## NbAs (space group I41md), free-standing 1.77 nm thick (001) film, 12 atomic layers, unlike faces with the top one Nb-terminated, with 8.3 H atoms/nm² adsorbed in an ordered layer on the top face, 300 K, current along the less conductive in-plane <100> axis
PBEsol + non-self-consistent spin-orbit coupling on rescaled r2SCAN geometries results
remark: not checked against measurements; functionals differ widely on its moments
ballistic conductance per width: 6.60 G₀/nm
ballistic conductance per cross-sectional area: 0.292 ×10¹⁵ S/m²
ratio to the bulk's ballistic conductance per area: 6.29
ratio to the bulk's conductivity (at the same constant relaxation time): 4.49

## elementary step CH3CC* + * → CH3* + C2* on Al-terminated RuAl(100)
r2SCAN+rVV10//rev-vdW-DF2 results
remark: the same calculation in rev-vdW-DF2 missed its lab check
activation barrier from the adsorbed reactant: 1.09 eV

## clean Si(001)-2×1, with one Ga atom just under the site, reaction AsH3(g) → AsH2* + H* (dissociative adsorption) at the two atoms of one dimer (bare Si and bare Si), 2.36 nm² cell
HSE06-D3(BJ)//r2SCAN+rVV10 results
remark: r2SCAN+rVV10 missed its lab check on barriers
transition-state energy (relative to the separated reactants): -0.50 eV
reverse barrier: 2.02 eV

## Mo(NH2)(HI)* dissociation to Mo(NH2)* + HI* on β-Mo2N(001) (Mo/N termination)
harmonic transition-state theory on rev-vdW-DF2 results
remark: this method missed its lab check on barriers
log10 of the forward rate constant in s⁻¹ (200 °C): 9.0
log10 of the forward rate constant in s⁻¹ (300 °C): 9.6
log10 of the forward rate constant in s⁻¹ (400 °C): 10.1
log10 of the backward rate constant in s⁻¹ (300 °C, per site at unit coverages): 10.8

## (0001)-oriented wurtzite-type Al0.75Sc0.25N between Zr-terminated ZrB2(0001) electrodes at zero bias, single-domain ordered alloy film of 8 cation planes, less abundant cation in zigzag chains, atomically sharp contacts to AlB2-type ZrB2 strained to the film
r2SCAN+rVV10 results
remark: not checked against measurements; carriers spilled into the film in r2SCAN+rVV10, so barriers and fields reflect a pinned band edge, not the interface
out-of-plane polarization in the film's middle as a share of the bulk's: 106 %

## H_S point defect in suspended monolayer 1T-ZrS2
DFT-HSE06 results
most stable charge with Fermi level in mid gap: 1 e
highest stable charge: 1 e
lowest stable charge: 0.00 e

## AlHf (space group Cmcm, No. 63), 0.2 at.% Al-rich
PBEsol + transition-state theory with r2SCAN vibrations results
remark: the same calculation in r2SCAN missed its lab check on diffusion in compounds; a lower path may exist
Arrhenius activation energy at 300 °C of the net-transport (not tracer) diffusivity of whole formula units (along b): 4.12 eV
log10 of the net-transport (not tracer) diffusivity of whole formula units in cm²/s at 100 °C (along b): -57.4
log10 of the net-transport (not tracer) diffusivity of whole formula units in cm²/s at 300 °C (along b): -38.2
log10 of the net-transport (not tracer) diffusivity of whole formula units in cm²/s at 400 °C (along b): -32.8

## amorphous In-Ga oxide (In:Ga = 3:1), O atom (bonded to 2 In and 1 Ga; 3.03 Å from the defect) at interstitial H (charge -1; as a hydroxyl; nearest metals In at 2.6 Å, In at 2.6 Å, In at 2.6 Å, In at 2.8 Å and In at 3.1 Å)
HSE06 on r2SCAN geometries results
remark: such values missed their lab check; a learned potential made the glass; it may ionize in a larger cell; metals trap two of the electrons, and in HSE06 such forms are almost never as stable as charge +1; includes a lasting rearrangement of the glass
quadrupole coupling C_Q of ¹⁷O: 3.52 MHz

## CCHCHC(CH)CHC(a) → CCHCHCCHC(a) + CH(a) on the ruthenium (0001) surface
optB88-vdW//rev-vdW-DF2 results
remark: the same calculation in rev-vdW-DF2 missed its lab check
activation barrier from the adsorbed reactant: 0.52 eV

## hydroxylated ZrO2(-111) in the monoclinic phase, with 4.5 bridging OH/nm², reaction MoOF4 → MoOF3* + F*, slab cell with a surface area of 1.33 nm²
optB88-vdW//r2SCAN+rVV10 results
remark: not checked against measurements
reaction energy (from the separated reactants to the adsorbed products): -1.61 eV

## perovskite-phase CaTiO3, (111) film at +2% biaxial strain, space group Pc, pseudocubic axes a ≤ b ≤ c
r2SCAN+rVV10 results
remark: this method missed its lab check; the cell is polar, so this may be a frozen ferroelectric's response; r2SCAN+rVV10 missed a lab check of how strain shifts anatase's soft mode
soft-mode frequency along a: 79 cm-1
soft-mode frequency along b: 79 cm-1
soft-mode frequency along c: 119 cm-1
soft-mode share of the ionic permittivity along a: 0.30
soft-mode share of the ionic permittivity along b: 0.30
soft-mode share of the ionic permittivity along c: 0.20

## clean α-Al2O3(0001), surface Al atom (bonded to 3 O, and to Cl of the adsorbate; 0.4 Å above the adsorbate-free surface's top heavy atom) beside intact adsorbed AlMe2Cl, surface coverage 0.73 nm⁻²
r2SCAN+rVV10 results
shortest bond length Al-O: 1.71 Å
longest bond length Al-O: 1.80 Å
bond length Al-Cl (to the adsorbate): 2.26 Å

## Si–N bond cleavage by HF together with H3O⁺ in the silicon nitride cluster model Si(NHSiH3)(NH2)2-NHSiH3 in aqueous solution, explicit solvation by 3 extra waters, 1 molar etchant in preassociated form, associative channel, distinct from the lowest channel identified
r2SCAN-D4/SMD//B3LYP-D4 results
remark: this method missed its lab check; ωB97M-V's Si-N barriers are far below those from measured etch rates
Gibbs energy barrier at 25 °C (largest rise from the reactants or any minimum reached first): 49.6 kJ/mol

## initially bare Si(111), with adatoms and rest atoms (2×2), after adsorbing 15.6 H per nm², 1.53 nm² cell
r2SCAN+rVV10 results
remark: a rebuilt layer, which a real surface needn't reach
mean Bader charge before the modification (lifted surface Si bonded to 3 H of the added atoms): 0.05 e
mean Bader charge after the modification (lifted surface Si bonded to 3 H of the added atoms): 2.06 e
mean length of the intact back bonds to Si before the modification (lifted surface Si bonded to 3 H of the added atoms): 2.354 Å
mean length of the intact back bonds to Si after the modification (lifted surface Si bonded to 3 H of the added atoms): 2.347 Å

## Si-N bond scission by aqueous H2SO4 in Si(OH)3-N(SiH3)2 (a model cluster for Si3N4), associative mechanism, 3 additional explicit waters, preformed etchant complex at 1 mol/L
LC-ωPBE-D3(BJ)/SMD//B3LYP-D4 results
remark: this method missed its lab check; the change with temperature is unreliable; ωB97M-V's Si-N barriers are far below those from measured etch rates
log10 of the Eyring rate per bond in s⁻¹ (80 °C, 1 mol/L of preassociated etchant): 4.8
log10 of the Eyring rate per bond in s⁻¹ (160 °C, 1 mol/L of preassociated etchant): 4.4

## HfO2:Ce (Pca2₁, Ce on 37.5% of cation sites), fully relaxed, one Hf20Ce12O64 SQS, uniform shift-across (SA) switching path through Pbcm, O passing through the cation planes
r2SCAN+rVV10 results
remark: not checked against measurements; the polar phase is strongly distorted
switching barrier: 148.3 meV per formula unit
energy of the reversed state relative to the start, with the dopants left in place: -1.6 meV per formula unit
spontaneous polarization (half the charge switched along c): 84.6 μC/cm²